amorphous InGaZnO₄ (a-InGaZnO₄), Ga atom (bonded to 4 O; 3.85 Å from the defect) at an O vacancy (charge 0; the missing O was bonded to 1 In, 2 Ga and 1 Zn; nearest metals Ga at 1.5 Å, Ga at 1.7 Å, Zn at 2.2 Å, In at 2.4 Å and Ga at 3.5 Å)
functional: DFT (r2SCAN)
remark: not checked against measurements; a learned potential made the glass; with the core hole its sign may differ
initial-state Ga 1s binding-energy shift (relative to its element's mean in the defect-free film): 0.16 eV
initial-state Ga 1s binding-energy shift (relative to the same atom without the defect): 0.14 eV